tetragonal Na2MgH4 (space group I4/mmm, tetragonal) by rMS-RPBEl (remark: doubtful) => hole mass (harmonic mean over directions) 1.075 m_e
KMg4Bi3 (space group P4/mmm) by r²SCAN+D3(BJ) => hole mass (harmonic mean over directions) 0.334 m_e
monoclinic C4S6 (space group P2_1/c, monoclinic), -3% (010) biaxial strain, out-of-plane dimension fixed by rVV10 => hole mass (harmonic mean over directions) 1.573 m_e, energy relative to the unstrained cell 4.067 meV/atom, mean in-plane stress, positive in tension -1.264 GPa
rhombohedral Cs3RhCl6 (space group R-3, rhombohedral) by HSE06 (remark: doubtful) => hole mass (harmonic mean over directions) 6.017 m_e
monoclinic C6H8Cl2N2Ni (space group P2/c, monoclinic) by rVV10 (remark: doubtful) => hole mass (harmonic mean over directions) 2.396 m_e
trigonal MgCd4Zn3S8 (space group P3m1, trigonal), ε_[0001] = +0.8%, uniaxial by GAM => hole mass (harmonic mean over directions) 0.622 m_e
Ag2SiSeTe2 (space group Cmc21), -0.8% biaxial strain in the (100) plane by r2SCAN => hole mass (harmonic mean over directions) 0.582 m_e, energy relative to the unstrained cell 0.698 meV/atom, mean in-plane stress, positive in tension -0.480 GPa
monoclinic C8H6S2 (space group P2_1/c, monoclinic) by r²SCAN+D3(BJ) (remark: doubtful) => hole mass (harmonic mean over directions) 4.020 m_e
monoclinic PS3F (space group Pc, monoclinic), +1.2% isotropic strain within the (100) plane by LDA => hole mass (harmonic mean over directions) 1.449 m_e
C18H4F4N4Se4 (space group P-1), on the lattice of C18H4F4N4S4 by r²SCAN+D4 => hole mass (harmonic mean over directions) 2.018 m_e
monoclinic SnF4 (space group C2/c, monoclinic) by mTASK => hole mass (harmonic mean over directions) 2.002 m_e
C4H12Si (space group Pnma), at 8 GPa by rVV10 => hole mass (harmonic mean over directions) 1.342 m_e
orthorhombic MgSnZn2O4 (space group Pmm2, orthorhombic) by WC (remark: doubtful) => hole mass (harmonic mean over directions) 0.778 m_e
orthorhombic AgInTe2 (space group Pca2_1, orthorhombic) by mBJ => hole mass (harmonic mean over directions) 0.418 m_e, median energy of the optical transitions 3.503 eV
trigonal Ga5Al3Se7S (space group P3m1, trigonal), under +4.5% shear between [11-20] and [0001] by r²SCAN+D3(BJ) => hole mass (harmonic mean over directions) 0.614 m_e, energy relative to the unstrained cell 1.248 meV/atom, shear stress 0.330 GPa
CH4N2Te (space group Pnma) by r²SCAN+D3(BJ) (remark: doubtful) => hole mass (harmonic mean over directions) 1.921 m_e